Calculated properties

MACE-MPA-0 (machine-learned potential) gives Rh3In4 [R-3m] a heat of formation of -0.41 eV/atom.